Calculated properties

unpassivated GaAs(110) surface, etch step *GaBr + HBr(g) → *GaBr-Br + H (on 1 As), where Br is shared with Ga (HBr splitting its H-Br bond; once the site has reacted with 1 HBr), 1.35 nm² surface cell by r2SCAN+rVV10 (remark: the molecule first splits at other atoms; the saddle covers only a later part of the step) => outward dipole moment of the cell at the TS relative to the unreacted surface 0.00 e Å
(110) surface of germanium with every outermost atom terminated by a single hydrogen atom, etch step (*Ge)(*GeH)GeBr2 → the surface without it + GeBr2(g) (GeBr2 leaving; once the site has reacted with 1 HBr), 1.36 nm² surface cell by r2SCAN+rVV10 => change in supercell dipole along the outward surface normal, from the pre-reaction surface to the post-reaction surface free of gaseous products 0.33 e Å
hydroxylated α-Al2O3(1-102) with surface densities of 4.1 nm⁻² terminal OH and 4.1 nm⁻² bridging OH, etch step *Al + *OH + HCl(g) → *Al-Cl + H2O(g) (HCl turning OH into H2O), 1.22 nm² surface cell by r2SCAN+rVV10 => change in supercell dipole along the outward surface normal, from the pre-reaction surface to the post-reaction surface free of gaseous products -0.36 e Å
clean Si(001)-2×1, strained by +1.5% in its plane, neutral C atom on Si's site, 2.44 nm² cell by r2SCAN+rVV10 => change in the cell's outward dipole (with C in the second atomic layer, from the slab with C in the ninth atomic layer) 0.02 e Å
β-Si3N4(0001) surface with 6.0 NH2/nm² and 6.0 NH/nm², reaction N-SiH2(NEt2)* + NH3 + NH3 → N-SiH2(NH2)* + HNEt2 + NH3 (co-reactant's ligand exchange; following N-H* + SiH2(NEt2)2 → N-SiH2(NEt2)* + HNEt2; the grafted Si is bonded to one NH of the surface), 1.50 nm² supercell by r2SCAN+rVV10 => Δμ⊥ per cell after the step vs. the surface before it (positive outward, any gas product removed) -0.09 e Å
silicon (001)-2x1 passivated with hydrogen except at the sites involved, reaction SnH3* + H* → SnH2* + H2(g) (elimination from an adsorbed fragment; the group's H leaves with the other site's H) at the two atoms of one dimer (Si-SnH3 and Si-H), 2.36 nm² supercell by r2SCAN+rVV10 => outward dipole moment of the cell at the transition state relative to the unreacted surface 0.02 e Å, Hirshfeld atomic charge q of the Si reaction center at the transition state 0.04 e, Hirshfeld atomic charge q of the Sn reaction center at the transition state 0.24 e
low-cristobalite SiO2(101) carrying 4.9 single (Q³) SiOH groups per 100 Å², reaction O-SiCl3* + H2O + pyridine → O-SiCl2(OH)* + pyridine·HCl (co-reactant's ligand exchange; following O-H* + SiCl4 → O-SiCl3* + HCl; the grafted Si is bonded to one O of the surface), 1.63 nm² supercell by r2SCAN+rVV10 (remark: the saddle covers only a later part of the step) => outward dipole moment of the cell at the transition state relative to the unreacted surface 0.39 e Å, Hirshfeld atomic charge q of the Si reaction center at the transition state 0.46 e, Hirshfeld atomic charge q of the Cl reaction center at the transition state -0.26 e, Hirshfeld atomic charge q of the O reaction center at the transition state -0.28 e, Hirshfeld atomic charge q of the H reaction center at the transition state 0.08 e
clean AlN(10-10), reaction Zn(C2H5)2(g) → ZnC2H5* + C2H5* (dissociative adsorption; ZnC2H5 goes to the N atom and C2H5 to the Al atom) at two bonded surface atoms (bare Al and bare N), 1.23 nm² cell by r2SCAN+rVV10 => Δμ⊥ of the cell (outward), products adsorbed relative to the surface before the step 0.12 e Å
clean InP(110), reaction Zn(C2H5)2(g) → ZnC2H5* + C2H5* (dissociative adsorption; ZnC2H5 goes to the P atom and C2H5 to the In atom) at two bonded surface atoms (bare In and bare P), 1.47 nm² cell by r2SCAN+rVV10 => outward dipole moment of the cell at the transition state relative to the unreacted surface 0.14 e Å, Δμ⊥ of the cell (outward), products adsorbed relative to the surface before the step 0.26 e Å
(100)-oriented Si0.5Ge0.5 with a 2×1 surface whose dimer atoms each carry one H, etch step H2O2(g) → H2O (near the surface, with no covalent bond to it) + O (on a further Ge and its neighbour Si), with the surface's Ge-Si parted (the first reaction of H2O2 near the Si-Si back bond of (*GeH)(*Si)2SiH), near the site: one Si that starts bonded to Si at 2.35, Ge at 2.38, Ge at 2.40 and Ge at 2.41 Å, 1.22 nm² cell by r2SCAN+rVV10 (remark: one random arrangement of the alloy) => shift in the cell's outward dipole moment in the adsorbed-product state, referenced to the surface before the step -0.38 e Å
bare rutile SnO2(110), etch step *OH + *OH → *O + H2O(g) (H2O forming from OH and a neighbouring OH; once the site has reacted with 2 HCl), 1.29 nm² cell by r2SCAN+rVV10 (remark: sensitive to the slab's thickness) => outward dipole moment of the cell at the TS relative to the unreacted surface -0.16 e Å, E_HOMO of the reacted slab (E_vac = 0, any gas product removed) -8.01 eV, vacuum-aligned lowest unoccupied level of the product slab, free of gaseous products -6.84 eV, change in supercell dipole along the outward surface normal, from the pre-reaction surface to the post-reaction surface free of gaseous products -0.29 e Å
otherwise clean GaP(001)-2×4 with mixed dimers, reaction AsH2C(CH3)3(g) + CH3* → AsHC(CH3)3* + CH4(g) (exchange with a surface group; the molecule's H atom bonds to the surface group's C atom, and the rest of the molecule stays on the surface) at a surface Ga atom, a neighbouring P bears H, 2.36 nm² cell by r2SCAN+rVV10 => outward dipole moment of the cell at the transition state relative to the unreacted surface 0.46 e Å, Δμ⊥ per cell after the step vs. the surface before it (positive outward, any gas product removed) 0.06 e Å
hydroxylated monoclinic ZrO2(-111), with 2.3 terminal OH, 2.3 bridging OH and 2.3 H2O per nm², etch step *Zr + *OH + HF(g) + H2O(g) → *Zr-F + H2O(g) + H2O(g) (HF turning OH into H2O, with H2O as the proton's relay), 1.33 nm² cell by r2SCAN+rVV10 => change in supercell dipole along the outward surface normal, from the pre-reaction surface to the post-reaction surface free of gaseous products -0.01 e Å